Simulation summary

formula  method  remark  result
Te43Sb39As18 glass  r2SCAN+rVV10  a learned potential made the glass  density 5.803 g/cm³; Young's modulus 24.232 GPa; mean coordination 2.713; mean bond length 2.815 Å; formation energy 0.045 eV/atom
Hf0.51Zr0.29Lu0.12Si0.08O1.2N0.49 glass  r2SCAN+rVV10  a learned potential made the glass  density 7.97 g/cm³
As40Se60 glass  r2SCAN+rVV10  a learned potential made the glass  density 4.395 g/cm³; Young's modulus 15.137 GPa; mean coordination 2.400; mean bond length 2.427 Å; formation energy -0.033 eV/atom
Y2O3-La2O3-Nb2O5 glass (molar ratio 51:40:9)  r2SCAN+rVV10  a learned potential made the glass  density 5.632 g/cm³; Young's modulus 89.276 GPa; mean coordination of the cations 6.333; mean bond length 2.336 Å; formation energy -3.670 eV/atom
Te59Ga30Si11 glass  r2SCAN+rVV10  a learned potential made the glass  density 4.99 g/cm³
HfO2-ZrO2 glass (41 mol% ZrO2, balance HfO2)  r2SCAN+rVV10  a learned potential made the glass  density 7.83 g/cm³
amorphous Zr70Ta30 oxide  r2SCAN+rVV10  a learned potential made the glass  density 6.249 g/cm³; Young's modulus 105.779 GPa; mean coordination of the cations 6.315; mean bond length 2.086 Å; formation energy -3.439 eV/atom
Se87Ge8In5 glass  r2SCAN+rVV10  a learned potential made the glass  density 4.35 g/cm³
Ga2O3-Al2O3-ZnO glass (molar ratio 54.8:19.1:26.1)  r2SCAN+rVV10  a learned potential made the glass  density 4.828 g/cm³; Young's modulus 120.054 GPa; mean coordination of the cations 4.508; mean bond length 1.882 Å; formation energy -2.232 eV/atom
amorphous Sb33Sn15Se52  r2SCAN+rVV10  a learned potential made the glass  density 5.51 g/cm³
Se56Sb25Ge19 glass  r2SCAN+rVV10  a learned potential made the glass  density 4.92 g/cm³
ZrO2-Al2O3-Ta2O5 glass (molar ratio 85.7:10.3:4)  r2SCAN+rVV10  a learned potential made the glass  density 5.435 g/cm³; Young's modulus 133.250 GPa; mean coordination of the cations 6.178; mean bond length 2.084 Å; formation energy -3.529 eV/atom